Relaxed structures from a DFT study of interstitial H in amorphous In-Al-Zn oxide (In:Al:Zn = 3:1:2)

They can include metastable forms and reference structures, such as a clean host or a free molecule. Learned potentials proposed many of the starting structures, and made any amorphous part.

A periodic cell (Al11HIn33O88Zn22, charge +1), relaxed in r2SCAN:
155
Lattice="12.6124 0 0 0 12.6124 0 0 0 12.6124" pbc="T T T"
O 6.729 1.51 0.043
O 7.456 6.104 0.043
In 1.027 2.885 0.152
O 0.772 0.797 0.299
Al 8.618 4.759 0.251
O 10.215 5.478 0.324
In 8.832 8.155 0.298
Al 6.12 12.47 0.35
Zn 3.213 11.117 0.582
O 4.567 9.677 0.743
O 9.65 10.094 0.666
Zn 1.422 8.143 0.862
O 12.045 7.796 1.025
H 5.197 4.522 1.101
O 1.435 10.112 1.07
O 4.546 12.517 1.174
O 2.816 2.889 1.353
In 2.695 5.109 1.414
In 11.731 9.977 1.474
O 0.6 4.437 1.563
O 7.15 11.666 1.565
O 7.917 4.148 1.744
O 4.966 5.28 1.662
In 11.64 5.827 1.837
In 9.225 12.04 1.752
Zn 7.024 2.357 1.854
In 6.943 6.236 2.072
O 2.45 7.142 2.083
O 11.354 12.018 2.141
Zn 0.484 0.39 2.166
O 8.81 7.267 2.155
In 3.741 1.398 2.431
In 5.735 10.331 2.369
Zn 4.075 7.99 2.538
O 6.039 8.174 2.628
O 8.597 1.549 2.8
O 2.247 12.353 2.889
O 5.511 2.657 3.033
Zn 2.026 10.385 2.981
Zn 9.106 3.54 3.201
O 10.738 4.472 3.172
O 10.516 9.304 3.232
Zn 1.047 3.526 3.376
O 3.768 9.77 3.511
O 0.24 10.167 3.523
O 0.583 1.685 3.646
O 2.651 4.655 3.558
Al 9.306 8.122 3.574
O 0.023 6.487 3.739
In 4.729 4.684 3.824
O 6.68 5.718 4.025
Zn 11.348 11.438 4.032
O 9.299 11.825 4.104
O 4.211 6.818 4.291
Al 8.819 0.902 4.438
O 5.959 10.995 4.367
O 3.783 1.362 4.538
In 2.104 6.531 4.522
In 12.085 8.468 4.452
O 8.032 8.802 4.59
O 10.15 7.13 4.83
In 6.1 7.718 4.801
In 2.094 0.241 4.963
O 8.277 3.787 5.016
In 11.342 5.29 4.956
Al 4.423 10.37 5.05
Zn 7.818 10.808 4.957
In 5.683 1.875 5.134
O 10.091 1.901 5.212
O 0.337 3.889 5.324
O 7.438 0.849 5.508
In 12.157 1.88 5.482
O 1.238 8.166 5.53
O 12.391 12.305 5.529
O 5.528 4.03 5.623
Al 7.131 4.954 5.655
O 3.246 11.287 5.984
O 5.08 9.103 6.129
Al 9.348 3.18 6.249
O 7.238 6.696 6.301
O 2.529 5.623 6.406
In 9.187 8.205 6.426
O 11.227 9.204 6.401
O 1.538 1.621 6.532
O 10.428 4.506 6.614
Zn 11.508 11.062 6.789
In 1.797 3.76 6.948
O 8.171 10.088 6.904
O 5.49 1.881 7.277
In 0.495 8.581 7.436
O 7.345 4.539 7.52
Zn 5.219 3.964 7.592
O 11.711 1.672 7.692
O 8.94 2.22 7.682
O 10.034 12.049 7.662
Zn 7.202 1.203 7.775
In 3.444 6.855 7.795
In 6.194 9.796 7.758
O 0.643 10.745 7.898
In 0.726 0.266 8.003
In 2.948 10.648 8.04
Zn 10.715 5.71 8.149
Al 6.924 6.35 8.069
O 9.425 7.136 8.126
Al 10.154 1.072 8.248
O 5.181 5.904 8.205
O 12.413 6.783 8.19
O 2.499 8.637 8.154
Zn 3.963 1.503 8.345
O 3.442 3.42 8.332
Al 8.708 11.101 8.29
O 7.169 11.96 8.492
O 2.72 0.043 8.625
O 6.843 8.093 8.626
O 0.62 4.119 8.655
O 4.803 10.489 9.116
Al 0.638 5.754 9.337
In 8.326 3.913 9.355
O 10.409 4.264 9.451
O 2.379 6.067 9.457
In 12.05 2.733 9.614
O 7.616 5.921 9.743
O 9.176 10.149 9.651
O 7.289 2.081 9.791
In 8.609 8.069 9.814
Zn 5.656 12.195 9.798
O 0.382 0.75 10.016
O 10.232 1.185 9.99
O 4.551 1.119 10.272
In 3.25 4.271 10.346
In 2.457 0.645 10.787
O 12.436 5.772 10.871
Zn 5.763 2.446 11.02
O 2.129 2.679 11.001
O 5.256 4.288 10.969
O 4.573 7.685 10.954
In 6.043 6.248 11.078
Zn 2.706 7.206 11.119
O 10.164 8.117 11.279
Zn 10.165 10.249 11.293
O 2.677 11.307 11.335
In 8.601 1.565 11.374
Zn 10.936 4.614 11.368
In 5.437 9.516 11.412
O 8.68 3.644 11.545
O 1.194 8.34 11.47
O 7.292 8.484 11.507
O 6.134 11.482 11.523
Zn 11.977 7.477 11.605
Zn 1.08 10.289 11.564
In 11.659 0.45 11.727
O 11.795 2.826 11.704
O 11.888 10.913 11.824
O 2.745 5.471 12.034
O 9.712 0.367 12.561

A periodic cell (Al11HIn33O88Zn22, charge +1), relaxed in HSE06:
155
Lattice="12.6124 0 0 0 12.6124 0 0 0 12.6124" pbc="T T T"
O 6.744 1.474 0.022
In 1.014 2.881 0.146
O 7.374 6.044 0.051
O 0.7 0.833 0.319
Al 8.597 4.769 0.263
O 10.169 5.561 0.322
In 9.028 8.106 0.323
Al 6.136 12.439 0.345
Zn 3.243 11.138 0.578
O 9.738 10.083 0.663
O 4.57 9.68 0.812
Zn 1.418 8.15 0.883
O 12.034 7.789 1.018
O 1.404 10.114 1.089
H 5.213 4.475 1.2
O 4.584 12.522 1.201
O 2.753 2.878 1.426
In 2.694 5.101 1.409
O 0.598 4.447 1.539
In 11.754 9.974 1.516
O 7.18 11.615 1.534
O 7.916 4.141 1.75
O 4.954 5.26 1.697
In 9.248 12.032 1.721
Zn 7.03 2.346 1.847
In 11.648 5.822 1.825
In 6.922 6.257 2.069
O 2.455 7.124 2.071
Zn 0.471 0.403 2.17
O 8.78 7.272 2.168
O 11.351 12.005 2.153
In 3.761 1.402 2.433
In 5.755 10.334 2.403
Zn 4.051 8 2.584
O 6.026 8.178 2.655
O 8.611 1.539 2.771
O 2.248 12.371 2.886
O 5.51 2.659 3.019
Zn 2.006 10.413 2.998
O 10.729 4.485 3.146
Zn 9.1 3.54 3.202
O 10.516 9.257 3.229
Zn 1.076 3.505 3.357
O 3.754 9.781 3.509
O 0.222 10.153 3.547
O 2.65 4.666 3.561
Al 9.293 8.103 3.595
O 0.583 1.676 3.668
O 0.005 6.481 3.734
In 4.72 4.704 3.84
O 6.672 5.732 4.023
Zn 11.345 11.453 4.043
O 9.295 11.826 4.092
O 4.189 6.815 4.314
Al 8.817 0.904 4.41
O 5.954 11.01 4.367
O 3.801 1.369 4.531
In 2.083 6.512 4.529
In 12.064 8.451 4.458
O 8.036 8.803 4.613
In 6.089 7.712 4.802
In 2.095 0.287 4.944
In 11.329 5.273 4.931
O 10.138 7.12 4.852
O 8.274 3.809 5.018
Al 4.415 10.382 5.032
Zn 7.819 10.823 4.966
In 5.692 1.889 5.129
O 10.082 1.918 5.183
O 0.321 3.882 5.318
O 7.429 0.856 5.455
In 12.139 1.88 5.478
O 1.199 8.127 5.532
O 12.362 12.315 5.542
O 5.529 4.037 5.614
Al 7.124 4.969 5.66
O 3.213 11.3 5.922
O 5.077 9.105 6.087
Al 9.343 3.184 6.238
O 7.206 6.708 6.308
O 2.5 5.61 6.411
In 9.187 8.22 6.435
O 11.219 9.196 6.406
O 1.518 1.627 6.522
O 10.429 4.508 6.597
Zn 11.498 11.057 6.806
O 8.145 10.099 6.92
In 1.764 3.757 6.95
O 5.498 1.898 7.264
In 0.485 8.573 7.43
O 7.336 4.557 7.525
Zn 5.204 3.978 7.587
O 11.692 1.675 7.679
O 8.935 2.22 7.662
In 6.184 9.745 7.724
O 10.031 12.039 7.684
Zn 7.187 1.229 7.839
In 3.41 6.841 7.783
In 2.916 10.659 7.946
O 0.638 10.752 7.881
In 0.706 0.279 7.994
Zn 10.706 5.732 8.126
Al 6.91 6.361 8.077
O 9.392 7.143 8.125
O 2.491 8.637 8.101
Al 10.139 1.071 8.236
O 5.16 5.926 8.196
O 12.409 6.796 8.221
Zn 3.963 1.497 8.313
O 3.418 3.417 8.315
Al 8.694 11.105 8.311
O 2.692 0.048 8.588
O 7.213 12.011 8.555
O 0.624 4.117 8.675
O 6.837 8.095 8.663
O 4.767 10.562 8.907
In 8.333 3.939 9.349
O 10.397 4.296 9.441
Al 0.636 5.755 9.35
O 2.379 6.073 9.468
In 11.998 2.755 9.592
O 9.177 10.129 9.643
O 7.325 2.131 9.804
O 7.595 5.919 9.752
In 8.612 8.069 9.833
Zn 5.622 12.103 9.791
O 0.389 0.809 9.992
O 10.236 1.217 9.975
O 4.56 1.075 10.225
In 3.22 4.253 10.327
In 2.466 0.649 10.727
O 5.228 4.222 10.893
O 12.45 5.762 10.886
Zn 5.757 2.388 10.993
O 4.662 7.67 11.047
O 2.2 2.655 11.069
In 6.012 6.13 11.076
Zn 2.767 7.199 11.133
O 10.233 8.116 11.233
Zn 10.204 10.237 11.266
In 8.625 1.597 11.377
Zn 10.917 4.638 11.38
O 2.653 11.362 11.377
O 1.256 8.342 11.49
O 6.08 11.416 11.538
O 8.726 3.662 11.56
Zn 12.045 7.491 11.583
O 7.457 8.499 11.606
In 5.599 9.407 11.627
Zn 1.088 10.295 11.579
In 11.665 0.46 11.693
O 11.804 2.866 11.675
O 11.909 10.956 11.737
O 2.808 5.457 12.034
O 9.722 0.371 12.538

A periodic cell (Al11HIn33O88Zn22, charge -1), relaxed in r2SCAN:
155
Lattice="12.6124 0 0 0 12.6124 0 0 0 12.6124" pbc="T T T"
O 6.924 1.326 0.053
In 0.995 2.899 0.15
H 5.284 3.242 0.06
Al 8.569 4.791 0.249
O 0.774 0.809 0.264
O 10.136 5.616 0.297
In 9.099 8.084 0.35
Al 6.235 12.374 0.415
O 9.776 10.085 0.648
Zn 3.283 11.116 0.58
O 4.564 9.637 0.802
Zn 1.451 8.119 0.891
O 12.056 7.774 0.986
O 1.431 10.094 1.076
O 4.644 12.477 1.232
Zn 6.36 2.911 1.304
In 2.872 5.07 1.375
O 2.65 2.825 1.55
O 0.663 4.519 1.472
In 11.767 9.962 1.494
O 7.231 11.496 1.598
O 7.861 4.126 1.711
In 9.272 12.119 1.744
In 11.648 5.804 1.811
O 4.87 5.524 1.897
In 6.824 6.232 2.04
Zn 0.525 0.367 2.126
O 2.405 7.096 2.133
O 11.402 12.003 2.142
O 8.715 7.229 2.166
In 5.722 10.29 2.444
In 3.804 1.363 2.465
Zn 4.1 7.811 2.615
O 6.024 8.19 2.715
O 8.878 1.41 2.793
O 2.271 12.32 2.87
O 5.474 2.696 3.028
Zn 2.023 10.344 2.993
Zn 9.019 3.367 3.089
O 10.63 4.442 3.076
O 10.512 9.165 3.157
Zn 1.189 3.437 3.262
O 3.738 9.707 3.539
O 0.222 10.135 3.538
O 0.591 1.652 3.62
O 2.64 4.659 3.597
Al 9.246 8.072 3.586
O 12.559 6.458 3.719
In 4.732 4.744 3.862
Zn 11.39 11.445 4.04
O 6.732 5.77 4.068
O 9.405 11.736 4.212
Al 8.912 0.825 4.438
O 5.914 10.955 4.43
In 2.034 6.51 4.484
O 4.168 6.844 4.486
In 12.018 8.429 4.451
O 3.865 1.27 4.567
O 8.033 8.838 4.616
In 2.107 0.239 4.942
In 11.25 5.218 4.875
O 10.099 7.097 4.856
In 6.106 7.722 4.852
O 8.249 3.734 5.003
Zn 7.788 10.893 5.006
In 5.772 1.894 5.119
Al 4.374 10.32 5.073
O 10.094 1.86 5.298
O 0.284 3.874 5.274
O 7.447 0.722 5.373
In 12.154 1.881 5.438
O 1.171 8.148 5.52
O 12.415 12.308 5.545
O 5.543 4.033 5.64
Al 7.15 4.963 5.657
O 3.171 11.249 5.957
O 5.03 9.075 6.181
Al 9.311 3.161 6.257
O 7.307 6.732 6.33
O 2.357 5.661 6.414
In 9.141 8.221 6.442
O 11.189 9.213 6.396
O 1.52 1.625 6.486
O 10.389 4.502 6.601
Zn 11.475 11.072 6.779
In 1.738 3.76 6.892
O 8.133 10.128 6.938
O 5.537 1.883 7.273
In 0.444 8.588 7.426
O 7.345 4.571 7.532
O 11.692 1.701 7.676
O 8.889 2.224 7.701
Zn 5.241 3.992 7.663
In 3.404 6.907 7.668
O 10.026 12.055 7.674
In 6.173 9.81 7.77
O 0.599 10.767 7.907
In 0.7 0.297 7.974
Zn 7.146 1.26 8.042
O 5.16 6.007 8.027
In 2.891 10.668 8.006
Zn 10.693 5.734 8.109
Al 6.909 6.401 8.077
O 2.439 8.655 8.142
Al 10.134 1.09 8.218
O 3.389 3.387 8.209
O 12.384 6.806 8.241
O 9.444 7.181 8.153
Zn 3.984 1.494 8.301
Al 8.701 11.114 8.329
O 2.691 0.075 8.6
O 7.204 11.998 8.622
O 0.634 4.116 8.672
O 6.863 8.139 8.663
O 4.745 10.593 8.982
Al 0.651 5.761 9.333
In 8.285 3.957 9.389
O 10.384 4.322 9.447
O 2.393 6.098 9.42
In 11.979 2.772 9.598
O 9.213 10.139 9.651
O 7.583 5.962 9.756
O 7.279 2.139 9.886
In 8.62 8.062 9.867
Zn 5.595 12.138 9.874
O 0.403 0.829 9.988
O 10.242 1.233 9.959
In 3.219 4.245 10.204
O 5.308 4.221 10.247
O 4.554 1.126 10.253
In 2.467 0.672 10.764
O 12.511 5.73 10.906
O 4.696 7.694 10.948
Zn 5.692 2.469 11.149
O 2.203 2.703 11.081
In 5.909 6.031 11.065
Zn 2.821 7.201 11.087
O 10.287 8.111 11.224
Zn 10.201 10.255 11.286
In 8.64 1.573 11.41
Zn 10.908 4.666 11.375
O 2.691 11.354 11.371
O 1.308 8.31 11.492
O 8.757 3.665 11.564
Zn 12.082 7.481 11.565
O 7.529 8.545 11.65
In 5.641 9.387 11.631
Zn 1.14 10.266 11.575
O 6.11 11.398 11.57
In 11.701 0.422 11.666
O 11.776 2.873 11.697
O 11.961 10.912 11.71
O 3.128 5.463 11.973
O 9.782 0.276 12.476
O 7.313 6.016 12.607

A periodic cell (Al11HIn33O88Zn22, charge -1), relaxed in HSE06:
155
Lattice="12.6124 0 0 0 12.6124 0 0 0 12.6124" pbc="T T T"
O 6.984 1.305 0.045
O 7.221 5.938 0.001
In 0.985 2.894 0.132
H 5.283 3.191 0.051
O 0.68 0.843 0.273
Al 8.538 4.795 0.252
O 10.086 5.664 0.301
In 9.316 8.025 0.37
Zn 3.586 11.228 0.387
Al 6.322 12.362 0.425
O 9.914 10.059 0.603
O 4.621 9.659 0.824
Zn 1.375 8.083 0.918
O 11.972 7.701 0.98
O 1.203 10.038 1.107
Zn 6.372 2.899 1.31
O 4.76 12.518 1.285
In 2.879 5.064 1.373
O 0.664 4.502 1.456
O 2.629 2.812 1.572
In 11.742 9.914 1.643
O 7.314 11.445 1.575
O 7.871 4.109 1.714
In 9.323 12.167 1.717
In 11.651 5.761 1.812
O 4.87 5.482 1.905
In 6.798 6.25 2.03
Zn 0.498 0.382 2.12
O 2.395 7.078 2.118
O 8.677 7.253 2.158
O 11.389 11.983 2.202
In 3.812 1.375 2.473
In 5.776 10.287 2.461
Zn 4.048 7.853 2.667
O 5.995 8.189 2.727
O 8.902 1.391 2.8
Zn 1.987 10.394 2.924
O 2.262 12.349 2.858
O 5.47 2.692 3.03
Zn 9.017 3.36 3.098
O 10.635 4.432 3.073
Zn 1.21 3.408 3.24
O 10.501 9.103 3.194
O 3.709 9.735 3.504
O 0.579 1.641 3.647
O 2.639 4.653 3.596
Al 9.219 8.03 3.607
O 0.213 10.131 3.646
O 12.543 6.449 3.725
In 4.726 4.75 3.862
O 6.725 5.782 4.062
Zn 11.399 11.477 4.106
O 9.416 11.737 4.286
Al 8.913 0.822 4.448
O 5.911 10.962 4.415
In 2.012 6.474 4.498
O 4.141 6.839 4.481
In 12 8.405 4.503
O 3.865 1.273 4.563
O 8.025 8.827 4.637
In 6.084 7.708 4.846
In 2.098 0.268 4.923
In 11.244 5.204 4.867
O 10.077 7.075 4.882
O 8.249 3.759 5.006
Al 4.358 10.332 5.032
Zn 7.785 10.901 5.028
In 5.763 1.907 5.117
O 7.428 0.741 5.338
O 10.086 1.882 5.289
O 0.275 3.874 5.286
In 12.141 1.894 5.449
O 5.539 4.042 5.63
O 1.131 8.073 5.561
O 12.403 12.333 5.61
Al 7.139 4.976 5.659
O 3.152 11.261 5.905
O 5.015 9.079 6.128
Al 9.304 3.175 6.257
O 7.264 6.744 6.335
O 2.375 5.631 6.415
In 9.123 8.229 6.45
O 11.17 9.199 6.427
O 1.516 1.635 6.479
O 10.392 4.508 6.594
Zn 11.456 11.059 6.824
In 1.726 3.752 6.895
O 8.081 10.135 6.963
O 5.54 1.902 7.265
In 0.446 8.593 7.448
O 7.344 4.585 7.531
O 11.672 1.702 7.662
O 8.885 2.228 7.691
Zn 5.222 4.003 7.661
In 3.377 6.886 7.673
In 6.14 9.729 7.743
O 10.01 12.04 7.711
In 0.688 0.303 7.948
In 2.88 10.675 7.931
O 0.612 10.765 7.882
O 5.144 6.019 8.029
Zn 7.137 1.296 8.077
Zn 10.685 5.761 8.092
Al 6.901 6.396 8.086
O 9.383 7.167 8.144
O 2.457 8.659 8.105
Al 10.119 1.087 8.209
O 3.367 3.379 8.214
Zn 3.986 1.488 8.278
O 12.376 6.832 8.276
Al 8.667 11.114 8.357
O 2.677 0.067 8.564
O 0.634 4.135 8.665
O 6.841 8.123 8.707
O 7.246 12.067 8.698
O 4.743 10.649 8.847
Al 0.646 5.768 9.34
In 8.295 3.983 9.383
O 10.374 4.353 9.431
O 2.386 6.11 9.435
In 11.946 2.811 9.556
O 9.161 10.103 9.651
O 7.556 5.949 9.769
O 0.439 0.934 9.93
O 10.247 1.265 9.944
O 7.301 2.196 9.904
In 8.62 8.042 9.884
Zn 5.61 12.081 9.877
O 4.566 1.087 10.223
In 3.186 4.246 10.201
O 5.261 4.199 10.223
In 2.468 0.697 10.686
O 12.516 5.714 10.908
O 4.753 7.691 11.022
Zn 5.68 2.451 11.12
O 2.277 2.694 11.143
In 5.871 5.97 11.059
Zn 2.858 7.212 11.112
O 10.351 8.094 11.155
Zn 10.285 10.21 11.218
O 11.994 11.019 11.329
In 8.671 1.612 11.408
Zn 10.886 4.681 11.379
O 2.636 11.427 11.419
Zn 12.138 7.481 11.533
O 1.342 8.318 11.53
In 11.706 0.448 11.577
O 11.795 2.915 11.649
O 8.805 3.688 11.568
O 6.039 11.348 11.617
O 7.667 8.492 11.738
Zn 1.103 10.296 11.667
In 5.801 9.29 11.759
O 3.144 5.457 11.975
O 9.82 0.325 12.471

A periodic cell (Al11HIn33O88Zn22, charge +1), relaxed in r2SCAN:
155
Lattice="12.6124 0 0 0 12.6124 0 0 0 12.6124" pbc="T T T"
O 7.336 5.992 0.082
In 1.01 2.916 0.153
O 0.779 0.813 0.282
Al 8.587 4.743 0.28
O 10.159 5.544 0.324
Al 6.132 12.401 0.292
In 8.917 8.047 0.355
Zn 3.229 11.02 0.514
O 4.599 9.628 0.73
O 9.663 10.05 0.674
Zn 1.451 8.095 0.875
O 12.069 7.779 0.999
O 1.455 10.072 1.075
O 4.54 12.456 1.079
In 2.908 5.043 1.449
O 2.707 2.841 1.486
O 0.669 4.506 1.512
In 11.737 9.939 1.48
O 7.159 11.649 1.538
Zn 7.252 2.218 1.674
In 9.249 11.99 1.714
O 7.955 4.072 1.773
In 11.673 5.821 1.814
Zn 0.481 0.413 2.143
O 4.953 5.01 2.088
In 6.767 6.098 2.102
O 2.474 7.105 2.107
O 11.37 12.008 2.108
O 8.668 7.167 2.19
In 3.717 1.287 2.344
H 5.391 3.35 2.441
In 5.758 10.297 2.357
Zn 4.039 8.019 2.607
O 8.726 1.482 2.729
O 5.625 2.426 2.742
O 5.987 8.16 2.671
O 2.228 12.356 2.896
Zn 1.991 10.394 2.986
O 10.795 4.437 3.145
O 10.484 9.163 3.145
Zn 9.149 3.534 3.213
Zn 1.074 3.521 3.312
O 3.757 9.839 3.498
O 0.191 10.17 3.517
O 0.574 1.698 3.634
O 2.559 4.731 3.639
Al 9.245 8.038 3.571
O 12.557 6.532 3.731
Zn 11.397 11.521 4.018
O 6.652 5.838 4.149
O 9.352 11.799 4.11
In 4.544 5.035 4.167
O 5.979 11.014 4.335
Al 8.861 0.88 4.388
O 3.836 1.41 4.448
In 1.97 6.6 4.515
O 4.1 7.058 4.507
In 11.99 8.495 4.473
O 8.041 8.836 4.588
In 6.13 7.82 4.844
In 2.125 0.311 4.947
In 11.311 5.286 4.946
O 10.085 7.093 4.866
O 8.283 3.832 5.004
Al 4.432 10.43 5.031
Zn 7.836 10.828 4.959
In 5.695 1.878 5.138
O 10.089 1.923 5.173
O 0.311 3.909 5.331
O 7.443 0.86 5.396
In 12.156 1.913 5.466
O 12.394 12.34 5.537
O 5.554 3.998 5.609
O 1.137 8.197 5.555
Al 7.158 5.004 5.686
O 3.249 11.352 5.955
O 5.092 9.195 6.14
Al 9.339 3.181 6.23
O 2.543 5.621 6.364
O 7.285 6.763 6.368
O 11.175 9.221 6.415
O 1.552 1.646 6.513
In 9.152 8.2 6.456
O 10.412 4.505 6.623
Zn 11.49 11.08 6.766
In 1.773 3.783 6.937
O 8.17 10.101 6.911
O 5.495 1.862 7.269
O 7.313 4.559 7.529
In 0.433 8.6 7.471
O 8.924 2.212 7.645
Zn 5.236 3.966 7.624
O 11.707 1.694 7.665
O 10.026 12.055 7.653
In 3.402 6.881 7.764
In 6.202 9.831 7.775
Zn 7.186 1.223 7.866
O 0.615 10.764 7.885
In 0.712 0.287 7.982
In 2.922 10.659 7.994
Zn 10.711 5.72 8.148
O 5.152 5.944 8.12
Al 6.886 6.399 8.102
O 2.453 8.651 8.138
Al 10.15 1.084 8.208
O 12.418 6.778 8.224
O 9.476 7.18 8.176
Zn 3.945 1.497 8.32
O 3.434 3.413 8.291
Al 8.714 11.102 8.303
O 7.172 11.961 8.509
O 2.695 0.053 8.607
O 0.627 4.11 8.677
O 6.836 8.136 8.68
O 4.754 10.509 9.056
In 8.307 3.95 9.367
Al 0.644 5.744 9.363
O 10.391 4.287 9.465
O 2.385 6.061 9.464
In 12.009 2.745 9.613
O 9.178 10.156 9.668
O 7.323 2.091 9.764
O 7.594 5.94 9.753
Zn 5.6 12.143 9.788
O 10.255 1.206 9.948
In 8.616 8.07 9.854
O 0.381 0.782 10.003
O 4.541 1.089 10.249
In 3.257 4.252 10.309
O 5.313 4.21 10.686
In 2.443 0.641 10.782
O 12.471 5.732 10.915
O 4.622 7.661 10.913
Zn 5.774 2.39 10.984
O 2.181 2.679 11.058
In 5.996 6.143 11.104
Zn 2.759 7.182 11.136
In 8.645 1.549 11.323
O 10.201 8.105 11.291
Zn 10.149 10.237 11.319
O 2.642 11.295 11.303
Zn 10.912 4.63 11.39
In 5.534 9.426 11.449
O 1.239 8.302 11.476
O 6.155 11.403 11.477
O 8.689 3.629 11.567
Zn 12.011 7.469 11.589
O 7.379 8.434 11.587
Zn 1.074 10.246 11.552
In 11.683 0.424 11.714
O 11.776 2.838 11.71
O 11.898 10.89 11.815
O 3 5.465 12.055
O 9.721 0.302 12.499
O 6.768 1.42 12.545

A periodic cell (Al11HIn33O88Zn22, charge +1), relaxed in HSE06:
155
Lattice="12.6124 0 0 0 12.6124 0 0 0 12.6124" pbc="T T T"
In 1.003 2.921 0.142
O 7.253 5.927 0.087
O 0.716 0.855 0.301
Al 8.568 4.763 0.288
O 10.122 5.617 0.324
Al 6.154 12.368 0.288
In 9.104 8.027 0.384
Zn 3.261 11.04 0.517
O 9.76 10.053 0.668
O 4.6 9.63 0.794
Zn 1.443 8.104 0.898
O 12.054 7.77 0.999
O 1.42 10.078 1.099
O 4.582 12.461 1.108
In 2.905 5.048 1.449
O 0.668 4.511 1.49
In 11.762 9.937 1.532
O 7.195 11.593 1.507
O 2.656 2.84 1.553
Zn 7.253 2.217 1.66
In 9.277 11.996 1.682
O 7.964 4.066 1.772
In 11.684 5.815 1.811
Zn 0.473 0.425 2.147
O 4.943 5.029 2.09
In 6.753 6.124 2.098
O 2.481 7.094 2.096
O 11.373 11.995 2.126
O 8.644 7.184 2.187
In 3.739 1.297 2.336
H 5.387 3.367 2.406
In 5.779 10.3 2.387
Zn 4.018 8.034 2.647
O 8.734 1.462 2.694
O 5.616 2.447 2.699
O 5.977 8.165 2.696
O 2.236 12.375 2.891
Zn 1.973 10.421 3.009
O 10.78 4.455 3.125
O 10.485 9.111 3.143
Zn 9.14 3.535 3.216
Zn 1.126 3.487 3.281
O 3.746 9.848 3.5
O 2.565 4.738 3.648
Al 9.232 8.014 3.588
O 0.173 10.156 3.551
O 0.583 1.684 3.662
O 12.548 6.52 3.734
Zn 11.391 11.533 4.037
O 6.651 5.847 4.146
O 9.349 11.799 4.108
In 4.55 5.044 4.152
O 5.979 11.028 4.332
Al 8.857 0.88 4.357
O 3.864 1.421 4.433
In 1.955 6.576 4.532
O 4.083 7.044 4.525
In 11.971 8.472 4.484
O 8.044 8.828 4.607
In 6.121 7.815 4.845
In 2.139 0.362 4.925
In 11.303 5.265 4.928
O 10.074 7.079 4.885
O 8.271 3.846 5.008
Al 4.433 10.443 5.016
Zn 7.84 10.832 4.964
O 10.079 1.941 5.138
In 5.703 1.896 5.151
O 7.43 0.871 5.333
O 0.295 3.897 5.337
In 12.139 1.911 5.463
O 5.543 4.011 5.601
O 1.106 8.164 5.556
O 12.356 12.349 5.562
Al 7.146 5.015 5.692
O 3.228 11.369 5.9
O 5.098 9.202 6.105
Al 9.329 3.178 6.218
O 2.499 5.618 6.387
O 7.25 6.774 6.375
O 11.166 9.206 6.422
O 1.54 1.649 6.503
In 9.144 8.202 6.463
O 10.405 4.504 6.606
Zn 11.473 11.068 6.788
In 1.743 3.778 6.94
O 8.149 10.102 6.925
O 5.505 1.878 7.268
O 7.303 4.576 7.535
In 0.428 8.592 7.462
O 8.915 2.2 7.621
Zn 5.22 3.983 7.623
O 11.69 1.694 7.653
O 10.02 12.043 7.683
In 3.374 6.869 7.763
In 6.193 9.79 7.757
Zn 7.173 1.235 7.929
In 2.89 10.668 7.904
O 0.613 10.767 7.867
In 0.693 0.295 7.966
Zn 10.7 5.736 8.126
O 5.135 5.964 8.124
Al 6.875 6.409 8.115
O 2.448 8.652 8.089
Al 10.137 1.081 8.2
O 12.408 6.792 8.248
O 9.421 7.167 8.176
Zn 3.945 1.491 8.297
O 3.411 3.408 8.278
Al 8.697 11.097 8.323
O 2.668 0.055 8.575
O 7.195 11.985 8.559
O 0.629 4.111 8.692
O 6.83 8.138 8.717
O 4.716 10.569 8.879
In 8.311 3.977 9.362
Al 0.638 5.747 9.37
O 10.378 4.31 9.451
O 2.381 6.064 9.476
In 11.969 2.764 9.589
O 9.17 10.133 9.665
O 7.357 2.137 9.783
O 7.561 5.932 9.77
Zn 5.569 12.057 9.795
O 10.256 1.234 9.936
In 8.617 8.065 9.878
O 0.391 0.836 9.976
O 4.549 1.047 10.21
In 3.223 4.232 10.294
O 5.271 4.149 10.644
In 2.45 0.642 10.725
O 12.473 5.731 10.917
Zn 5.769 2.339 10.962
O 4.694 7.641 11.011
O 2.247 2.651 11.12
In 5.954 6.035 11.105
Zn 2.807 7.171 11.152
O 10.266 8.113 11.25
In 8.674 1.586 11.331
Zn 10.201 10.223 11.286
Zn 10.893 4.651 11.396
O 2.628 11.346 11.35
O 1.293 8.305 11.501
O 6.106 11.333 11.498
O 8.734 3.654 11.579
Zn 12.071 7.482 11.573
In 5.673 9.323 11.644
Zn 1.086 10.253 11.568
In 11.695 0.438 11.678
O 11.79 2.878 11.677
O 7.527 8.438 11.681
O 11.925 10.942 11.708
O 3.029 5.438 12.053
O 9.745 0.327 12.485
O 6.791 1.382 12.524
